First-principles data

* cyclo[CCHCHCHCH] adsorbed on N-terminated ε-TaN(10-11): rev-vdW-DF2 d(C_ads–Ta_surf), shortest 2.25 angstrom, r_max(C–C), adsorbate-internal bonds 1.47 angstrom, longest intra-adsorbate C-H bond length 1.10 angstrom